Cs3PO4 (Pnma): theory against experiment

### Formation energy
| source | value | notes |
|---|---|---|
| r²SCAN | -2.348 eV/atom | calculated |
| lab | -1909 kJ/mol, or -2.473 eV/atom | formation enthalpy, 298 K |